At the DFT (PBE) level, the platinum nickel silicide PtNi3Si4 (Pmc21) (+3% biaxial strain in the (001) plane, other dimensions held) shows an average DOS within approximately ±0.4 eV of the Fermi level of 0.340 states/eV per atom and an average in-plane stress (tensile positive) of 9.002 GPa. According to PBE+D3(BJ), Nb4SeTe7 (Pm) has an average DOS within approximately ±0.4 eV of the Fermi level of 0.544 states/eV per atom. At the DFT (PBE) level, Ta2TiC3 (C2/m) (-4.5% uniaxial strain along [100], other dimensions held) shows an average DOS within approximately ±0.4 eV of the Fermi level of 0.290 states/eV per atom, a strain-induced change in total energy of 50.23 meV per atom and a longitudinal stress in uniaxial tension (+) or compression (−) of -35.89 GPa. According to DFT (PBEsol), Cu2NiSe3 (P-6m2) (at 1.5 GPa) has an average DOS within approximately ±0.4 eV of the Fermi level of 0.677 states/eV per atom. According to rev-vdW-DF2, CGeSi2 (P3m1) has an average DOS within approximately ±0.4 eV of the Fermi level of 0.219 states/eV per atom. At the PBE+D3(BJ) level, As2Cl2FeNb (P-6m2) (spins alternating (0001) planes) shows an average DOS within approximately ±0.4 eV of the Fermi level of 0.535 states/eV per atom, a max. atomic spin moment ms of 0.344 μ_B and an E − EFM (reference started ferromagnetic) of -18.78 meV per Fe atom. According to DFT-LDA, TiTaNb5Ru7 (Amm2) has an average DOS within approximately ±0.4 eV of the Fermi level of 0.863 states/eV per atom. According to r2SCAN meta-GGA, magnetite (Fe3O4) (Fd-3m) (remark: not the ground state) has an average DOS within approximately ±0.4 eV of the Fermi level of 0.433 states/eV per atom, a spin polarisation near the Fermi level of -99.78 % and a max. atomic spin moment ms of 3.841 μ_B. Measurements on it find an ordered moment of 3.82 μB (single crystal, for Fe, 298 K, A (tetrahedral) site, 1.2% Ti, room temperature uncertain). According to DFT (PBE), RuCo2NiSi8 (R3m) (-2% uniaxial strain along [1-100]) has an average DOS within approximately ±0.4 eV of the Fermi level of 0.324 states/eV per atom, a strain-induced change in total energy of 2.305 meV per atom and a longitudinal stress in uniaxial tension (+) or compression (−) of -2.793 GPa. At the DFT (PBEsol) level, the scandium tantalum indium carbide ScTaInC (P3m1) (P3m1 order with 33% unlike pairs) shows an average DOS within approximately ±0.4 eV of the Fermi level of 0.349 states/eV per atom and a total energy with respect to the P-6m2-ordered phase of -3.019 meV per atom. According to DFT-LDA, RbCuF3 (Pm-3m) (on the lattice of RbMnF3) has an average DOS within approximately ±0.4 eV of the Fermi level of 0.364 states/eV per atom. At the PW91 level, HfTi3Si4 (Pmn21) (-1% biaxial strain in the (001) plane) (remark: doubtful: the average over energy may be far from the value at the Fermi level itself, and can even change the other way) shows an average DOS within approximately ±0.4 eV of the Fermi level of 0.386 states/eV per atom.